Calculated properties

We ran LAK ΔSCF on r2SCAN geometries on an O atom (of a hydroxyl; neighbours Zn at 2.05 Å (which has 5 O), In at 2.22 Å (6 O), In at 2.25 Å (6 O); H at 0.967 Å; 0.97 Å from the defect) at interstitial H (charge +1; as a hydroxyl; nearest metals Zn at 2.6 Å, In at 2.7 Å, In at 2.8 Å, Ga at 3.2 Å and Ga at 3.2 Å) in InGaZnO4 in a low-density amorphous state at 5.53 g/cm³ (remark: a learned potential made the glass; includes a lasting rearrangement of the glass; without the cell's charged background, about 0.2 eV higher per unit of positive charge) and found that its ΔEB(O 1s) with respect to the pristine-film O average is 1.50 eV.